{"compound": "BaSeBr", "space_group": "Immm", "system": "-1.5% uniaxial strain along [010]", "method": "HSE06 hybrid DFT", "theoretical min. direct gap [eV]": 2.779}